DFT results

## Ga2Cu2SeS3 [C2]
DFT-r2SCAN results
mean distance from Se to its 4 nearest neighbours: 2.416 Å
mean distance from S to its 4 nearest neighbours: 2.297 Å

## Cu2ZnGeSe3Te [Cm]
DFT-r2SCAN results
mean distance from Se to its 4 nearest neighbours: 2.431 Å

## CdZn3Se3Te [Cm]
DFT-HSE06 results
mean distance from Se to its 4 nearest neighbours: 2.536 Å